| Compound | Symmetry | System | Theory | Remark | Isotropic hyperfine interaction with the ²⁹Si nucleus [MHz] | Silicon-29 dipolar hyperfine coupling constant (A∥ − A_iso)/2 [MHz] |
|---|---|---|---|---|---|---|
| 4H-SiC | P63mc | Mg on Si's site next to Mg on Si's site, 4H polytype, charge 0, spin 2, on the hexagonal site of Si and the quasi-cubic site of Si, about C1 symmetry, nucleus: Si with 4 C at 1.84 to 1.88 Å, 3.89 Å from the atom with the most spin | DD-PBE0 on HSE06 geometries | a state with opposed spins is lower; the ground state is unsure; the isotropic part lacks core polarization | 11.6 | 0.21 |
| silicon (Si) | - | Bi_{Si}-Se_{Si} complex, charge 0, spin 1/2, about C3v symmetry, nucleus: Si with 4 Si at 2.36 to 2.37 Å, 5.81 Å from the atom with the most spin, mean of 6 alike | PBEsol on HSE06 geometries | probably depends on the cell's size; the isotropic part lacks core polarization | -19.9 | -0.33 |